According to PET-OMat-S+D3(BJ) (machine-learned potential), Li<sub>2</sub>MnF<sub>6</sub> (lithium hexafluoromanganate(IV)) (space group P4<sub>2</sub>/mnm, #136) has a polycrystalline shear modulus in the Voigt-Reuss-Hill approximation of 31.70 GPa, a polycrystalline Young's modulus (Hill) of 80.08 GPa, a C11 of 88.70 GPa, a C12 of 51.99 GPa, a C13 of 28.56 GPa and a C33 of 111.6 GPa.